Cs2MoOF5 (I4mm, #107) ((001) plane strained biaxially by -3.6%, remaining dimensions unchanged) was studied in TASK, where its net magnetic moment μ equals 0.11 Bohr magnetons per atom.
Y2TeSeF2 (C2/m, #12) (biaxial ε∥ = +0.5%, (010) plane) was studied in DD-RSH-CAM, where its calculated bandgap equals 1.90 eV.
Within DFT-HSE06, InGaAl4P2As4 (Cm, #8) (biaxial ε∥ = +3%, (100) plane) is found to have a calculated lowest direct bandgap of 1.922 eV.
RhAgTe4 (P2/m, #10) was studied in DFT-PBEsol, where its average volume per atom equals 25.2 Å³/atom.